First-principles data

reaction Al(CF₃)Cl₂(g) → Al(CF₃)Cl(g) + Cl(g)
functional: PBE0-D3(BJ)//ωB97X-D3(BJ)
remark: not checked against measurements
bond dissociation energy at 0 K: 4.85 eV

gas-phase dissociation Zn(CH2SiMe3)Cl → ZnCl + CH2SiMe3
functional: B2GP-PLYP-D3(BJ)//ωB97X-D3(BJ)
remark: not checked against measurements
bond dissociation energy at 0 K: 3.22 eV

gas-phase dissociation CoMe(CO) → Co(CO) + CH3
functional: r2SCAN-D4//ωB97X-D3(BJ)
remark: not checked against measurements
bond dissociation energy at 0 K: 2.62 eV

reaction RuCl₃(NH₂)(g) → RuCl₂(NH₂)(g) + Cl(g)
functional: B2GP-PLYP-D3(BJ)//ωB97X-D3(BJ)
remark: not checked against measurements
bond dissociation energy at 0 K: 2.79 eV

reaction InH₃(PH₃)(g) → InH₂(PH₃)(g) + H(g)
functional: PBE0-D3(BJ)//ωB97X-D3(BJ)
remark: not checked against measurements
bond dissociation energy at 0 K: 2.96 eV

FeBr(CO)₄ → FeBr(CO)₃ + CO (gas phase)
functional: PBE0-D3(BJ)//ωB97X-D3(BJ)
remark: not checked against measurements; a ground state's spin is unsure
bond dissociation energy at 0 K: 1.09 eV

gas-phase dissociation MnMe2 → MnMe + CH3
functional: B2GP-PLYP-D3(BJ)//ωB97X-D3(BJ)
remark: not checked against measurements; a ground state's spin is unsure
bond dissociation energy at 0 K: 2.70 eV

the gas-phase dissociation CCl2I2 → CCl2I + I
functional: PBE0-D3(BJ)//ωB97X-D3(BJ)
remark: not checked against measurements
bond dissociation energy at 0 K: 1.51 eV

gas-phase dissociation NiCp2 → NiCp + Cp
functional: r2SCAN-D4//ωB97X-D3(BJ)
remark: not checked against measurements
bond dissociation energy at 0 K: 3.81 eV

reaction TaClBr(g) → TaCl(g) + Br(g)
functional: ωB97M-V//ωB97X-D3(BJ)
remark: not checked against measurements; includes a large, rough spin-orbit shift; a ground state's spin is unsure
bond dissociation energy at 0 K: 4.16 eV

the gas-phase dissociation GeHEt2 → GeEt2 + H
functional: r2SCAN-D4//ωB97X-D3(BJ)
remark: not checked against measurements
bond dissociation energy at 0 K: 2.46 eV

the gas-phase dissociation SnCl4(NCMe) → SnCl4 + MeCN, NCMe: acetonitrile
functional: r2SCAN-D4//ωB97X-D3(BJ)
remark: not checked against measurements
bond dissociation energy at 0 K: 0.31 eV

gas-phase dissociation Mo(CO)4(PMe3) → Mo(CO)4 + PMe3
functional: B2GP-PLYP-D3(BJ)//ωB97X-D3(BJ)
remark: not checked against measurements
bond dissociation energy at 0 K: 2.11 eV

reaction CdBr₂(g) → CdBr(g) + Br(g)
functional: ωB97M-V//ωB97X-D3(BJ)
remark: not checked against measurements
bond dissociation energy at 0 K: 3.42 eV

reaction CoFCl₂(g) → CoFCl(g) + Cl(g)
functional: B2GP-PLYP-D3(BJ)//ωB97X-D3(BJ)
remark: not checked against measurements
bond dissociation energy at 0 K: 1.73 eV

Al(CF₃)Cl₂ → AlCl₂ + CF₃ (gas phase)
functional: CCSD(T)//ωB97X-D3(BJ)
remark: not checked against measurements
bond dissociation energy at 0 K: 3.31 eV

reaction SeO₂Br₂(g) → SeOBr₂(g) + O(g)
functional: B2GP-PLYP-D3(BJ)//ωB97X-D3(BJ)
remark: not checked against measurements
bond dissociation energy at 0 K: 2.19 eV

gas-phase dissociation VO(OiPr)3 → VO(OiPr)2 + OiPr
functional: B2GP-PLYP-D3(BJ)//ωB97X-D3(BJ)
remark: not checked against measurements
bond dissociation energy at 0 K: 4.26 eV

the gas-phase dissociation SiClI2 → SiI2 + Cl
functional: PBE0-D3(BJ)//ωB97X-D3(BJ)
remark: not checked against measurements
bond dissociation energy at 0 K: 3.09 eV

gas-phase dissociation YMe2(OH) → YMe2 + OH
functional: CCSD(T)//ωB97X-D3(BJ)
remark: not checked against measurements
bond dissociation energy at 0 K: 5.53 eV

gas-phase dissociation MoCp2(NH2) → MoCp(NH2) + Cp
functional: r2SCAN-D4//ωB97X-D3(BJ)
remark: not checked against measurements
bond dissociation energy at 0 K: 3.35 eV

reaction CuFCl(g) → CuF(g) + Cl(g)
functional: r2SCAN-D4//ωB97X-D3(BJ)
remark: not checked against measurements; an electronic state is unsure
bond dissociation energy at 0 K: 3.39 eV

Si(OH)₂ → Si(OH) + OH (gas phase)
functional: r2SCAN-D4//ωB97X-D3(BJ)
remark: not checked against measurements
bond dissociation energy at 0 K: 5.21 eV

SbCl₃(PH₃) → SbCl₃ + PH₃ (gas phase)
functional: B2GP-PLYP-D3(BJ)//ωB97X-D3(BJ)
remark: not checked against measurements
bond dissociation energy at 0 K: 0.20 eV